DFT results

When a defect pair of Sc replacing Zr and Ta replacing Zr (Sc_Zr–Ta_Zr) in m-zirconium(IV) oxide (charge -1, spin 1/2, about C1 symmetry, nucleus: Zr with 7 O at 2.06 to 2.26 Å, 3.47 Å from the atom with the most spin) is calculated with r2SCAN on HSE06 geometries, the Voronoi atomic spin population ρ is 0.021 electrons.
We ran r2SCAN on HSE06 geometries on a defect pair of antisite Si on the C sublattice and interstitial C (Si_C–C_i) in 4H-carborundum (P63mc) (4H polytype, charge +1, spin 1/2, on the quasi-cubic site of C, about Cs symmetry, nucleus: C with 4 Si at 1.85 to 1.89 Å, 3.97 Å from the atom with the most spin, mean of 2 alike) (remark: this charge is never the stable one) and found that its Voronoi atomic spin population ρ is 0.014 electrons.
We ran r2SCAN on HSE06 geometries on substitutional Re (Re_C) in carbon (Fd-3m) (charge +1, spin 1, about Td symmetry, nucleus: C with 4 C at 1.52 to 1.55 Å, 3.93 Å from the atom with the most spin, mean of 12 alike) and found that its Voronoi atomic spin population ρ is 0.004 electrons.
We ran r2SCAN on HSE06 geometries on interstitial Co in zinc-blende SiGe (F-43m) (an ordered alloy, charge +1, spin 1, about Td symmetry, nucleus: Co with 4 Si at 2.45 to 2.46 Å and 6 Ge at 2.80 to 2.81 Å, part of the defect and with the most spin) and found that its Voronoi atomic spin population ρ is 1.709 electrons.
When a defect pair of N replacing O and a Cu interstitial (N_O–Cu_i) in sapphire (aluminum(III) oxide) (charge +3, spin 3/2, about C1 symmetry, nucleus: Cu with 5 O at 1.91 to 1.98 Å, 1 N at 1.93 Å and 1 Al at 2.28 Å, part of the defect, 1.93 Å from the atom with the most spin) is calculated with r2SCAN on HSE06 geometries, the Voronoi atomic spin population ρ is 0.905 electrons.
When Ca on Y's site next to N on O's site in cubic Y2O3 (Ia-3) (charge +1, spin 1/2, on the Y site with 6 O at a mean 2.28 Å, about C1 symmetry, nucleus: Y with 6 O at 2.24 to 2.35 Å, 5.01 Å from the atom with the most spin) is calculated with r2SCAN on HSE06 geometries, the Voronoi atomic spin population ρ is 0.001 electrons.
When vanadium replacing Ga in β-gallium sesquioxide (C2/m) (charge +1, spin 1/2, on the Ga site with 6 O at a mean 2.00 Å, about Cs symmetry, nucleus: V with 6 O at 1.87 to 2.07 Å, part of the defect and with the most spin) is calculated with HSE, the Voronoi atomic spin population ρ is 0.988 electrons, the PAW-sphere s spin population of the atom is 0.007 electrons, the PAW-sphere p spin population of the atom is 0.009 electrons and the integrated d spin density inside the atomic PAW sphere is 0.972 electrons.
We ran HSE on In on Si's site next to interstitial Cr in diamond cubic Si (Fd-3m) (charge 0, spin 5/2, about C3v symmetry, nucleus: Si with 4 Si at 2.35 to 2.36 Å, 4.5 Å from the atom with the most spin, mean of 3 alike) and found that its Voronoi atomic spin population ρ is 0.007 electrons, its PAW-sphere s spin population of the atom is 0.001 electrons and its integrated d spin density inside the atomic PAW sphere is 0.001 electrons.